Relaxed structures from a DFT study of an N vacancy near the interface of SiO2 on the polar faces of Al0.25Ga0.75N

They can include metastable forms and reference structures, such as a clean host or a free molecule. Learned potentials proposed many of the starting structures, and made any amorphous part.

A periodic cell (Al20Ga59H6N74O73Si33, charge +2, net moment 1 μB), relaxed in r2SCAN:
265
Lattice="11.4786 0 0 -0.4415 11.4701 0 0.8757 -0.6175 24.9292" pbc="T T T"
N 2.272 8.82 0.441
N 8.465 7.165 0.499
N 4.586 11.046 0.581
N 9.369 4.14 0.692
N 3.265 5.7 0.723
N 0.128 6.43 0.702
N 5.396 7.909 0.685
N 6.211 4.877 0.75
N 10.725 9.546 0.838
N 7.746 10.3 0.834
N 1.847 0.398 0.862
N 10.339 1.118 0.936
N 7.189 1.886 0.87
N 1.002 3.377 0.851
N 4.1 2.681 0.961
Ga 7.998 5.391 1.245
Ga 10.261 7.695 1.22
Ga 4.064 9.278 1.194
Ga 6.756 0.064 1.331
Ga 3.711 0.832 1.296
Ga 11.122 4.682 1.326
Ga 1.89 7.014 1.25
Ga 7.185 8.495 1.298
Al 1.023 10.047 1.263
Ga 8.975 2.375 1.397
Ga 2.752 3.96 1.421
Al 4.988 6.155 1.373
Al 9.449 10.836 1.415
Al 0.56 1.639 1.451
Ga 5.877 3.154 1.496
N 7.993 5.429 3.248
N 10.234 7.701 3.211
N 4.069 9.206 3.22
N 1.062 9.965 3.197
N 6.732 0.071 3.298
N 3.687 0.839 3.289
N 0.589 1.629 3.327
N 11.133 4.669 3.287
N 4.967 6.197 3.288
N 1.936 6.99 3.259
N 7.117 8.466 3.256
N 9.401 10.776 3.3
N 8.928 2.389 3.353
N 5.867 3.186 3.419
N 2.771 3.977 3.367
Ga 10.737 9.483 3.836
Ga 1.911 0.309 3.856
Ga 10.278 1.106 3.901
Ga 4.081 2.637 3.938
Ga 0.996 3.423 3.938
Ga 9.351 4.194 3.908
Al 6.279 4.954 3.917
Al 3.223 5.725 3.903
Ga 0.125 6.462 3.85
Ga 8.471 7.203 3.873
Al 5.383 7.969 3.853
Al 2.344 8.738 3.86
Ga 7.616 10.255 3.89
Ga 4.532 10.999 3.894
Ga 7.164 1.855 3.957
N 1.894 0.319 5.824
N 6.278 4.942 5.831
N 3.189 5.722 5.832
N 0.14 6.429 5.844
N 8.466 7.222 5.841
N 5.367 8.003 5.785
N 2.359 8.712 5.807
N 10.715 9.491 5.801
N 10.263 1.095 5.853
N 7.136 1.819 5.914
N 4.069 2.629 5.904
N 0.961 3.432 5.893
N 9.397 4.199 5.872
N 7.564 10.29 5.865
N 4.548 10.985 5.888
Ga 0.562 1.605 6.423
Ga 8.928 2.386 6.429
Al 11.135 4.681 6.434
Al 1.877 6.956 6.395
Ga 10.248 7.71 6.416
Al 4.091 9.231 6.427
Ga 1.002 10.001 6.407
Ga 9.367 10.763 6.406
Al 6.713 0.066 6.459
Ga 3.657 0.821 6.453
Ga 5.847 3.162 6.502
Ga 2.746 3.927 6.473
Ga 8.033 5.441 6.504
Ga 4.97 6.222 6.485
Ga 7.13 8.488 6.475
N 11.131 4.649 8.339
N 1.879 6.93 8.317
N 6.689 0.082 8.387
N 3.629 0.851 8.448
N 0.586 1.564 8.38
N 8.917 2.376 8.364
N 10.208 7.723 8.374
N 4.122 9.211 8.378
N 0.993 10.053 8.387
N 9.348 10.755 8.366
N 5.809 3.19 8.496
N 2.783 3.874 8.482
N 7.979 5.42 8.475
N 5.015 6.218 8.51
N 7.08 8.467 8.467
Ga 10.246 1.09 8.913
Ga 0.063 6.447 8.927
Ga 2.317 8.729 8.878
Al 1.886 0.339 8.961
Ga 7.168 1.871 9.015
Al 4.094 2.599 9.014
Ga 0.951 3.361 8.982
Ga 9.359 4.152 9.011
Ga 3.23 5.694 8.995
Ga 10.677 9.494 8.966
Ga 7.575 10.268 8.989
Ga 4.502 11.014 8.961
Al 6.277 4.924 9.149
Ga 8.453 7.213 9.088
Al 5.375 7.979 9.133
N 10.241 1.113 10.826
N 2.289 8.679 10.832
N 1.87 0.329 10.855
N 4.061 2.587 10.931
N 9.397 4.091 10.938
N 11.57 6.481 10.854
N 7.234 1.858 10.968
N 0.95 3.279 11.01
N 8.458 7.231 11.047
N 10.681 9.522 10.968
N 7.586 10.294 10.955
N 6.284 4.905 11.131
N 3.154 5.71 11.082
N 5.291 8.046 11.109
O 4.472 10.948 11.103
Al 1.797 6.949 11.248
Ga 2.717 3.872 11.282
Ga 1 10.014 11.278
Ga 9.375 10.83 11.423
Al 0.489 1.477 11.493
Al 8.995 2.357 11.539
Ga 11.147 4.678 11.538
Ga 5.851 3.056 11.637
Ga 7.136 8.511 11.648
Ga 6.787 0.151 11.717
Ga 8.14 5.397 11.704
Ga 10.248 7.716 11.727
Al 3.892 9.221 11.704
Ga 3.522 0.907 11.79
Ga 4.968 6.204 11.845
O 11.67 0.888 13.1
O 5.632 2.011 13.167
O 9.274 2.117 13.237
O 11.503 5.18 13.244
H 10.454 7.903 13.235
O 2.959 9.289 13.202
H 3.309 0.705 13.282
O 8.83 5.37 13.374
O 7.253 9 13.448
O 4.992 6.18 13.659
O 9.014 11.064 13.698
Si 10.309 1.107 13.94
Si 7.493 10.466 13.985
Si 10.208 5.287 14.211
Si 5.362 2.526 14.687
O 3.83 3.072 14.782
Si 3.175 9.326 14.828
O 6.513 3.649 14.906
O 4.229 10.55 14.934
Si 4.335 6.428 15.123
O 10.28 3.994 15.169
O 2.998 5.468 15.229
O 10.264 6.565 15.229
O 3.849 7.952 15.254
O 6.798 10.922 15.33
O 10.747 1.478 15.438
O 1.294 3.309 15.616
Si 2.794 3.929 15.723
O 5.555 1.368 15.797
O 1.878 9.524 15.777
Si 5.721 -0.223 15.924
Si 11.215 2.971 15.971
O 7.982 5.552 16.02
Si 7.34 4.06 16.234
O 5.325 6.282 16.411
Si 9.128 6.673 16.371
O 8.71 8.256 16.51
O 8.372 2.919 16.734
O 10.942 9.697 16.674
Si 1.001 9.407 17.156
O 3.245 3.857 17.253
O 6.255 4.13 17.438
Si 9.506 9.389 17.382
O 5.041 10.661 17.382
O 10.835 3.036 17.548
O 8.561 10.692 17.635
Si 5.805 5.632 17.839
O 9.67 6.246 17.832
O 1.093 7.958 17.922
Si 9.29 2.908 18.09
O 1.506 10.558 18.201
O 7.111 6.248 18.618
Si 3.24 4.61 18.685
O 1.938 5.56 18.822
O 4.543 5.573 18.831
O 9.105 1.533 18.894
O 9.902 8.88 18.866
Si 5.461 -0.411 18.969
Si 8.545 0.027 19.006
O 8.822 4.136 19.047
Si 8.638 5.752 18.992
O 4.516 0.894 19.133
Si 1.478 7.058 19.244
O 6.97 0.049 19.251
Si 1.734 -0.39 19.739
O 3.356 3.401 19.724
O 4.544 9.739 19.795
O 2.12 1.157 19.978
O 2.732 7.792 19.952
Si 3.59 1.851 20.078
O 11.235 10.848 20.141
Si 10.021 9.799 20.206
O 11.732 6.839 20.313
O 8.706 10.721 20.297
O 9.082 6.423 20.379
Si 3.343 9.093 20.695
O 2.195 10.229 20.77
Si 10.353 7.092 21.124
O 10.195 8.689 21.346
O 4.34 1.935 21.503
O 5.749 -0.251 22.078
O 3.66 8.645 22.232
Si 5.228 1.172 22.596
O 10.21 6.462 22.651
O 5.333 4.163 23.24
O 1.552 7.297 23.227
O 6.148 8.625 23.165
O 11.491 4.215 23.301
O 2.734 4.692 23.343
O 6.438 1.923 23.382
O 10.144 1.89 23.399
O 8.773 4.112 23.384
O 7.407 6.243 23.39
O 1.518 0.867 23.499
O 4.676 6.59 23.536
O 8.738 8.313 23.538
Si 2.695 8.368 23.526
Ga 5.991 10.365 23.504
O 8.177 -0.575 23.563
O 10.316 10.337 23.631
O 4.102 0.667 23.733
Ga 7.009 3.707 23.719
Ga 1.164 5.558 23.664
Si 8.969 6.729 23.677
O 2.005 9.853 23.655
Si 10.189 3.439 23.798
Si 4.186 5.06 23.842
Si 6.147 7.216 23.828
Ga 11.253 0.582 23.874
Si 2.696 -0.062 24.024
Si 8.838 9.838 23.986
H 11.544 9.018 24.745
H 8.025 1.247 24.772
H 1.907 2.75 24.754
H 5.068 2.111 24.876

A periodic cell (Al20Ga59H6N74O73Si33, net moment 1 μB), relaxed in r2SCAN:
265
Lattice="11.4786 0 0 -0.4415 11.4701 0 0.8757 -0.6175 24.9292" pbc="T T T"
N 2.269 8.825 0.426
N 8.463 7.169 0.492
N 4.586 11.047 0.571
N 9.367 4.143 0.673
N 6.21 4.878 0.733
N 3.264 5.702 0.706
N 0.126 6.432 0.685
N 5.394 7.912 0.672
N 1.844 0.399 0.845
N 1 3.379 0.833
N 10.723 9.549 0.825
N 7.745 10.305 0.822
N 10.338 1.121 0.919
N 7.188 1.888 0.853
N 4.099 2.682 0.942
Ga 7.996 5.392 1.246
Ga 1.887 7.015 1.247
Ga 10.261 7.697 1.22
Ga 4.061 9.279 1.197
Ga 6.755 0.069 1.333
Ga 3.707 0.833 1.296
Ga 11.12 4.684 1.322
Ga 7.183 8.499 1.299
Al 1.02 10.049 1.263
Al 0.559 1.641 1.444
Ga 8.973 2.378 1.392
Ga 2.752 3.96 1.413
Al 4.987 6.156 1.366
Al 9.448 10.839 1.413
Ga 5.875 3.154 1.488
N 7.991 5.429 3.234
N 1.935 6.992 3.24
N 10.234 7.701 3.197
N 7.116 8.467 3.245
N 4.067 9.206 3.204
N 1.062 9.965 3.183
N 6.73 0.073 3.285
N 3.686 0.838 3.271
N 0.588 1.63 3.309
N 8.927 2.39 3.336
N 2.77 3.979 3.347
N 11.13 4.671 3.269
N 4.968 6.197 3.27
N 9.4 10.778 3.287
N 5.867 3.188 3.401
Ga 10.737 9.484 3.838
Ga 1.91 0.311 3.862
Ga 10.279 1.11 3.905
Ga 4.082 2.637 3.939
Ga 0.996 3.424 3.936
Ga 9.351 4.193 3.913
Al 6.277 4.952 3.919
Al 3.223 5.725 3.901
Ga 0.125 6.462 3.856
Ga 8.47 7.202 3.875
Al 5.381 7.967 3.855
Al 2.342 8.739 3.862
Ga 7.614 10.258 3.895
Ga 4.53 11.001 3.899
Ga 7.163 1.857 3.961
N 1.892 0.32 5.811
N 10.263 1.1 5.838
N 6.275 4.94 5.819
N 3.188 5.724 5.808
N 0.141 6.428 5.83
N 8.467 7.22 5.826
N 5.363 8.001 5.771
N 2.359 8.711 5.792
N 10.716 9.489 5.786
N 7.135 1.818 5.9
N 4.07 2.626 5.882
N 0.959 3.434 5.869
N 9.397 4.196 5.862
N 7.563 10.29 5.851
N 4.547 10.983 5.869
Ga 0.562 1.613 6.435
Ga 8.924 2.383 6.445
Al 11.139 4.676 6.445
Al 1.882 6.952 6.405
Ga 10.249 7.71 6.423
Al 4.092 9.232 6.437
Ga 1.002 10.001 6.414
Ga 9.369 10.767 6.408
Al 6.708 0.065 6.47
Ga 3.658 0.821 6.469
Ga 5.842 3.158 6.519
Ga 2.746 3.928 6.478
Ga 8.029 5.439 6.509
Ga 4.963 6.217 6.5
Ga 7.127 8.485 6.478
N 11.137 4.646 8.332
N 1.882 6.925 8.308
N 9.355 10.76 8.339
N 6.682 0.077 8.372
N 3.627 0.847 8.432
N 0.588 1.573 8.369
N 8.911 2.371 8.365
N 2.785 3.874 8.43
N 10.209 7.723 8.366
N 7.079 8.459 8.44
N 4.122 9.211 8.366
N 0.992 10.051 8.378
N 5.807 3.184 8.487
N 7.978 5.415 8.463
N 5.01 6.21 8.495
Ga 10.251 1.09 8.929
Ga 0.069 6.444 8.931
Ga 2.321 8.723 8.885
Al 1.884 0.347 8.958
Ga 7.158 1.853 9.05
Al 4.07 2.611 9.037
Ga 0.989 3.372 9.035
Ga 9.365 4.149 9.015
Ga 10.668 9.499 8.973
Ga 7.579 10.268 8.994
Ga 4.503 11.015 9.018
Ga 3.227 5.658 9.054
Ga 8.449 7.211 9.091
Al 5.374 7.973 9.131
Al 6.271 4.919 9.151
N 1.853 0.337 10.841
N 10.238 1.109 10.831
N 2.278 8.689 10.834
N 4.059 2.569 10.898
N 9.39 4.103 10.933
N 11.578 6.481 10.852
N 7.607 10.286 10.896
N 7.235 1.846 10.984
N 0.951 3.286 10.991
N 8.462 7.221 11.036
N 10.676 9.524 10.961
O 4.423 10.914 11.039
N 6.275 4.906 11.117
N 3.159 5.715 11.052
N 5.299 8.043 11.088
Al 1.815 6.943 11.229
Ga 0.989 10.028 11.254
Al 0.489 1.505 11.488
Al 8.989 2.365 11.53
Ga 11.164 4.661 11.522
Ga 9.356 10.825 11.459
Ga 5.817 3.043 11.61
Ga 7.147 8.534 11.644
Ga 3.541 0.908 11.743
Ga 2.724 3.845 11.738
Ga 8.121 5.395 11.698
Ga 10.25 7.714 11.713
Al 3.904 9.22 11.684
Ga 4.94 6.202 11.824
Ga 6.877 0.156 11.889
O 11.682 0.915 13.102
H 3.362 0.612 13.227
O 5.599 2.092 13.184
O 9.295 2.165 13.231
O 11.426 5.174 13.244
H 10.457 7.894 13.221
O 3.024 9.226 13.218
O 8.745 5.346 13.4
O 7.323 8.996 13.424
O 9.005 11.085 13.627
O 4.976 6.227 13.657
Si 7.366 10.551 13.828
Si 10.294 1.1 13.906
Si 10.139 5.278 14.205
Si 5.358 2.518 14.713
Si 3.189 9.301 14.839
O 3.819 2.992 14.911
O 6.474 3.674 14.965
O 4.213 10.537 14.991
Si 4.333 6.42 15.127
O 10.236 4.015 15.209
O 3.013 5.439 15.248
O 10.209 6.569 15.221
O 3.82 7.929 15.342
O 6.826 10.829 15.322
O 10.715 1.48 15.421
O 1.262 3.316 15.631
Si 2.773 3.908 15.743
O 5.634 1.338 15.786
O 1.857 9.512 15.761
Si 5.786 -0.257 15.906
Si 11.182 2.965 15.959
O 7.959 5.547 16.082
Si 7.314 4.054 16.279
O 5.33 6.26 16.42
Si 9.106 6.677 16.386
O 8.685 8.254 16.554
O 10.923 9.704 16.684
O 8.344 2.909 16.773
Si 0.988 9.407 17.137
O 3.182 3.862 17.293
Si 9.484 9.401 17.389
O 5.103 10.662 17.392
O 6.246 4.124 17.506
O 10.822 3.017 17.55
O 8.553 10.709 17.671
O 9.668 6.257 17.848
Si 5.795 5.637 17.857
O 1.078 7.963 17.92
Si 9.286 2.911 18.107
O 1.499 10.554 18.193
Si 3.225 4.626 18.705
O 7.099 6.255 18.651
O 4.523 5.597 18.842
O 9.105 1.548 18.939
O 1.923 5.573 18.866
O 9.896 8.896 18.878
Si 5.475 -0.397 18.958
Si 8.542 0.044 19.037
Si 8.632 5.761 19
O 4.516 0.904 19.113
O 8.831 4.147 19.068
Si 1.467 7.078 19.247
O 6.969 0.074 19.305
Si 1.734 -0.378 19.723
O 3.366 3.421 19.753
O 4.545 9.757 19.793
O 2.719 7.822 19.948
O 2.12 1.172 19.95
Si 3.594 1.86 20.061
O 11.24 10.862 20.144
Si 10.023 9.814 20.212
O 11.724 6.861 20.322
O 8.711 10.736 20.327
O 9.074 6.437 20.39
Si 3.343 9.117 20.689
O 2.201 10.259 20.767
Si 10.345 7.109 21.128
O 10.197 8.705 21.354
O 4.343 1.92 21.489
O 5.748 -0.263 22.081
O 3.658 8.656 22.225
Si 5.228 1.164 22.586
O 10.211 6.473 22.654
O 5.331 4.163 23.225
O 1.555 7.299 23.21
O 6.15 8.624 23.15
O 11.486 4.223 23.279
O 2.734 4.699 23.324
O 6.438 1.923 23.363
O 10.153 1.895 23.374
O 8.769 4.103 23.36
O 7.409 6.247 23.381
O 8.175 -0.572 23.549
O 1.517 0.868 23.478
O 4.68 6.589 23.518
O 8.734 8.32 23.528
Si 2.691 8.374 23.519
Ga 5.989 10.361 23.512
O 1.996 9.858 23.635
O 10.312 10.343 23.613
O 4.097 0.669 23.719
Ga 7.006 3.707 23.713
Ga 1.162 5.562 23.657
Si 8.968 6.739 23.677
Si 10.188 3.442 23.783
Si 4.186 5.062 23.831
Si 6.148 7.218 23.821
Ga 11.253 0.585 23.867
Si 2.692 -0.061 24.013
Si 8.836 9.845 23.979
H 1.904 2.751 24.737
H 11.544 9.021 24.732
H 8.024 1.244 24.756
H 5.066 2.109 24.858

A periodic cell (Al20Ga59H6N74O73Si33, charge +3), relaxed in HSE06:
265
Lattice="11.4786 0 0 -0.4415 11.4701 0 0.8757 -0.6175 24.9292" pbc="T T T"
N 8.483 7.172 0.486
N 2.294 8.82 0.471
N 4.607 11.053 0.615
N 9.39 4.146 0.71
N 3.284 5.7 0.743
N 0.153 6.431 0.732
N 5.408 7.915 0.711
N 6.227 4.879 0.773
N 1.873 0.401 0.896
N 7.208 1.889 0.904
N 1.022 3.377 0.877
N 10.742 9.548 0.863
N 7.762 10.306 0.868
N 10.354 1.124 0.964
N 4.121 2.677 0.987
Ga 8.015 5.4 1.249
Ga 10.279 7.696 1.233
Ga 4.082 9.285 1.222
Ga 3.733 0.831 1.333
Ga 11.143 4.683 1.349
Ga 1.914 7.015 1.279
Ga 7.205 8.494 1.308
Al 1.042 10.046 1.28
Ga 6.775 0.068 1.367
Ga 8.995 2.383 1.424
Ga 2.775 3.958 1.439
Al 5.005 6.157 1.392
Al 9.47 10.839 1.44
Al 0.578 1.639 1.474
Ga 5.895 3.158 1.521
N 10.255 7.693 3.229
N 4.093 9.204 3.248
N 1.084 9.955 3.216
N 6.756 0.063 3.334
N 3.713 0.832 3.322
N 0.609 1.622 3.349
N 11.155 4.664 3.307
N 8.017 5.428 3.257
N 4.99 6.193 3.308
N 1.959 6.982 3.284
N 7.143 8.46 3.272
N 9.424 10.768 3.325
N 8.952 2.383 3.381
N 5.89 3.182 3.446
N 2.792 3.973 3.386
Ga 1.931 0.298 3.863
Ga 10.302 1.096 3.921
Ga 9.373 4.193 3.92
Al 6.306 4.952 3.929
Al 3.248 5.719 3.921
Ga 0.147 6.455 3.868
Ga 8.492 7.196 3.892
Al 5.41 7.962 3.866
Al 2.368 8.729 3.877
Ga 10.761 9.473 3.851
Ga 7.642 10.244 3.909
Ga 4.557 10.991 3.922
Ga 7.187 1.848 3.976
Ga 4.102 2.635 3.952
Ga 1.017 3.417 3.951
N 1.918 0.301 5.826
N 6.309 4.936 5.847
N 5.403 7.99 5.801
N 2.387 8.695 5.822
N 10.743 9.475 5.82
N 10.291 1.072 5.879
N 7.162 1.805 5.938
N 4.09 2.62 5.919
N 0.985 3.413 5.906
N 9.422 4.188 5.882
N 3.22 5.707 5.853
N 0.163 6.411 5.866
N 8.492 7.21 5.865
N 7.598 10.271 5.895
N 4.577 10.972 5.932
Ga 3.666 0.814 6.449
Ga 0.595 1.584 6.431
Ga 8.961 2.377 6.424
Al 11.16 4.657 6.447
Al 1.903 6.939 6.403
Ga 10.276 7.698 6.434
Al 4.119 9.204 6.429
Ga 1.032 9.987 6.414
Ga 9.401 10.74 6.436
Al 6.754 0.049 6.472
Ga 5.867 3.156 6.493
Ga 2.764 3.913 6.481
Ga 8.066 5.428 6.521
Ga 5.002 6.213 6.493
Ga 7.159 8.473 6.498
N 1.909 6.904 8.326
N 6.738 0.057 8.437
N 0.627 1.527 8.388
N 8.951 2.358 8.354
N 11.156 4.603 8.358
N 10.242 7.706 8.393
N 4.156 9.18 8.39
N 1.039 10.03 8.383
N 9.388 10.719 8.418
N 3.642 0.833 8.451
N 5.83 3.181 8.485
N 2.8 3.851 8.496
N 8.019 5.397 8.499
N 5.051 6.214 8.526
N 7.115 8.448 8.505
Ga 4.512 10.995 8.841
Ga 10.284 1.081 8.894
Ga 0.089 6.409 8.905
Ga 2.342 8.707 8.881
Al 1.909 0.297 9.007
Ga 7.202 1.89 8.972
Al 4.118 2.582 9.003
Ga 0.974 3.313 9.002
Ga 9.388 4.112 9.037
Ga 3.268 5.669 8.982
Ga 10.756 9.466 9
Ga 7.624 10.224 9.029
Al 6.307 4.911 9.144
Ga 8.491 7.191 9.112
Al 5.414 7.968 9.173
N 10.275 1.107 10.792
N 0.126 6.421 10.828
N 2.338 8.62 10.816
N 1.903 0.274 10.903
N 7.252 1.865 10.933
N 4.087 2.576 10.909
N 9.42 4.015 10.979
N 10.78 9.494 10.996
N 0.973 3.205 11.061
N 6.312 4.885 11.115
N 3.192 5.67 11.06
N 8.502 7.205 11.07
N 7.625 10.281 11.095
Al 1.834 6.897 11.167
N 5.334 8.062 11.19
O 4.512 10.952 11.174
Ga 2.734 3.842 11.252
Ga 6.754 0.14 11.416
Ga 9.477 10.818 11.363
Ga 11.18 4.63 11.525
Ga 1.114 9.965 11.501
Al 0.493 1.376 11.55
Al 9.013 2.262 11.584
Ga 5.859 3.048 11.616
Ga 8.164 5.357 11.683
Ga 10.315 7.683 11.7
Al 3.883 9.239 11.686
Ga 3.525 0.942 11.822
Ga 4.993 6.179 11.82
Ga 7.209 8.473 11.794
O 11.483 0.512 13.045
O 5.608 1.935 13.098
O 2.654 9.621 13.055
O 9.139 1.672 13.232
O 11.487 5.2 13.222
H 10.581 7.859 13.205
H 3.193 0.904 13.316
O 8.797 5.249 13.375
O 5.053 6.072 13.631
O 7.544 8.704 13.607
Si 10.22 0.79 14.056
Si 10.194 5.285 14.165
O 9.091 10.768 14.359
Si 5.405 2.364 14.653
O 3.446 7.796 14.676
Si 3.013 9.334 14.659
O 6.457 3.596 14.809
Si 7.961 9.674 14.784
O 4.276 10.322 14.804
O 3.874 2.829 14.958
Si 4.196 6.39 14.96
O 3.013 5.272 15.098
O 10.152 6.645 15.107
O 10.319 4.047 15.172
O 10.773 1.479 15.394
O 6.74 10.377 15.524
O 5.781 1.12 15.61
O 1.299 3.205 15.595
Si 2.806 3.79 15.735
O 7.777 5.767 15.832
O 1.894 9.555 15.786
Si 11.208 2.955 15.935
Si 5.282 11.001 15.868
Si 7.209 4.221 16.086
Si 8.949 6.848 16.126
O 8.674 8.661 16.086
O 5.061 6.554 16.346
O 8.292 3.167 16.626
O 11 9.783 16.648
O 6.086 4.348 17.237
Si 1.045 9.45 17.172
O 3.116 3.883 17.291
Si 9.546 9.663 17.299
O 4.758 10.618 17.327
O 10.751 3.055 17.497
O 8.655 10.987 17.506
Si 5.607 5.815 17.718
O 9.366 6.693 17.65
O 1.072 7.995 17.906
Si 9.189 3.11 17.983
O 1.537 10.592 18.213
O 6.913 6.439 18.485
Si 3.141 4.645 18.71
O 8.836 1.786 18.825
O 8.787 4.432 18.834
O 4.41 5.658 18.765
Si 8.456 6.019 18.842
O 9.721 9.043 18.758
Si 5.351 -0.405 18.891
Si 8.468 0.223 18.89
O 1.83 5.583 18.89
O 6.904 -0.017 19.005
O 4.502 0.953 19.121
Si 1.407 7.105 19.259
Si 1.716 -0.352 19.746
O 3.343 3.448 19.752
O 4.46 9.79 19.797
O 2.116 1.187 19.991
O 2.658 7.828 19.966
O 11.193 10.894 20.044
Si 3.584 1.892 20.092
Si 9.91 9.942 20.127
O 8.932 6.629 20.235
O 11.594 6.973 20.249
O 8.666 10.957 20.179
Si 3.283 9.123 20.713
O 2.119 10.244 20.798
Si 10.206 7.214 21.048
O 10.022 8.815 21.25
O 4.344 1.945 21.508
O 5.783 -0.22 22.099
O 3.637 8.662 22.23
O 10.088 6.519 22.529
Si 5.23 1.189 22.611
O 5.363 4.226 23.236
O 6.12 8.647 23.206
O 11.453 4.311 23.309
O 1.572 7.301 23.259
O 10.198 1.927 23.404
O 6.418 1.957 23.407
O 8.776 4.129 23.416
O 2.755 4.683 23.371
O 7.385 6.268 23.402
O 1.535 0.86 23.543
Ga 6.006 10.391 23.534
O 8.192 -0.558 23.603
O 4.65 6.624 23.575
O 8.72 8.338 23.568
Si 2.718 8.364 23.558
O 4.112 0.667 23.744
Ga 7.013 3.726 23.742
Ga 1.202 5.564 23.699
Si 8.943 6.751 23.667
O 2.032 9.85 23.705
O 10.324 10.348 23.669
Si 10.201 3.47 23.817
Ga 11.266 0.594 23.906
Si 4.201 5.077 23.864
Si 6.133 7.236 23.858
Si 8.848 9.854 24.027
Si 2.716 -0.063 24.061
H 8.044 1.244 24.809
H 1.929 2.736 24.783
H 11.562 9.031 24.773
H 5.098 2.092 24.903
